compound & symmetry & system & theory & remark & result & expt. \\
\hline
tetragonal Ba₃Ni₂O₆ & No. 139 & - & HSE06 hybrid DFT & - & calculated energy gap 0.00 eV & - \\
Mn5PtPdNi3 & Amm2 & - & r2SCAN meta-GGA & - & N(E) within ~0.2 eV of EF 0.344 states/eV per atom; spin polarisation of the electronic states near the Fermi level -16.22 %; largest atomic spin magnetic moment 4.031 Bohr magnetons & - \\
rhombohedral Mg₄HgTe₅ & No. 166 & external pressure of 2 GPa & MACE-MPA-0 (machine-learned potential) & - & V/N 26.3 Å3/atom & - \\
tetragonal Al₂GeSe & No. 122 & (001)-plane biaxial strain: -0.8% & r2SCAN+D3(BJ) & - & V/N 23.3 Å3/atom & - \\
monoclinic Na₄Y₂ScInTe₈ & No. 12 & - & r2SCAN meta-GGA & - & formation energy per atom -1.31 eV/atom & - \\
monoclinic Mn₂Co₂Al₇ & No. 12 & (001)-plane biaxial strain: -2% & r2SCAN meta-GGA & - & a 6.096 Å; lattice constant b 7.555 Å; c 6.491 Å; calculated density 4.762 g/cm³; mean NN distance 2.411 Å; d_min(Al–first shell) 2.363 Å & - \\
tetragonal CaScPb₆ & No. 123 & - & N12 & - & V/N 28.1 Å3/atom & - \\
Rb2TiClBr5 & I4mm & - & optB88-vdW & - & V/N 31.0 Å3/atom & - \\
zinc-blende BeSe & F-43m & -1% biaxial strain in the (111) plane & DFT-LDA & - & calculated minimum direct energy gap 4.164 eV & unstrained BeSe (zincblende, F-43m): smallest direct gap 5.5 eV (direct gap at zone centre) \\
zinc-blende SiGe & F-43m & - & DFT-LDA & - & calculated minimum direct energy gap 1.720 eV & - \\
β-InSe & P63/mmc & +1% biaxial strain in the (0001) plane & rev-vdW-DF2 & - & ΔE vs. the undeformed cell 1.298 meV/atom; avg. in-plane stress (+ = tension) 0.692 GPa & - \\
monoclinic SnAg₂SbBi₂ & No. 8 & - & BEEF-vdW & - & formation energy per atom 0.09 eV/atom & - \\
Sn3GeO8 & C222 & - & BLYP & - & calculated energy gap 1.65 eV & - \\
C10H14O4Pt & P-1 & - & optB88-vdW & - & calculated energy gap 2.29 eV & - \\
orthorhombic FeGe₂SeTe₂ & No. 71 & - & GGA-PBEsol & not the ground state & formation energy per atom 0.05 eV/atom & - \\
triclinic C₆F₈O₄ & No. 2 & - & HSE06+D3 & doubtful & conduction-band effective mass 5.02 m_0 & - \\